## AsSeCl (space group C2/m), at 3 GPa
r2SCAN+D3(BJ) results
cell volume per atom: 22.3 Å³/atom

## AlGaPbTe4 (space group P4/nbm)
PBEsol results
formation energy from the elements: -0.35 eV per atom